Calculated properties

GFN1-xTB (tight binding) predicts that rhombohedral ordered In<sub>0.5</sub>Ga<sub>0.5</sub>N (space group R3m, #160) (under biaxial strain of -1% in the (0001) plane) has a cell volume per atom of 14.7 Å^3/atom. HSE06 hybrid DFT gives tetragonal Au1 In2 (space group P4/nmm, #129) a density of states within about 0.2 eV of the Fermi energy of 0.321 states/eV per atom.